Within r2SCAN meta-GGA, TaIr5 (C2/m) is found to have a mean distance d_avg of the 12 nearest atoms from the Ir site of 2.750 Å.
monoclinic Cu2AgIr (P2/m, #10) was studied in r2SCAN meta-GGA, where its mean distance d_avg of the 12 nearest atoms from the Ir site equals 2.690 Å.